compound; case; functional; remark; QCC C_Q for In-115 [MHz]; η (EFG)
low-density a-InGaZnO4 (ρ = 5.24 g/cm³); "In atom (neighbours O at 2.10, 2.10, 2.11 and 2.15 Å; H at 1.85 Å; nearest metal Zn at 3.25 Å; 1.85 Å from the defect) at interstitial H (charge -1; as H on metal; nearest metals In at 1.9 Å, In at 2.1 Å, Ga at 3.1 Å, Zn at 3.3 Å and Zn at 3.5 Å)"; HSE06 on r2SCAN geometries; "such values missed their lab check, which had only other elements; a learned potential made the glass; usually not the lowest form at this charge"; 209; 0.28
amorphous 4:2:3 indium-gallium-zinc oxide; "In atom (bonded to 6 O; 3.80 Å from the defect) at an O vacancy holding one H (charge +1; as H on metal; the missing O was bonded to 2 In and 1 Zn; nearest metals In at 2.0 Å, Zn at 2.1 Å, In at 2.1 Å, Ga at 3.5 Å and In at 3.5 Å)"; r²SCAN; "such values missed their lab check, which had only other elements; a learned potential made the glass"; -107; 0.03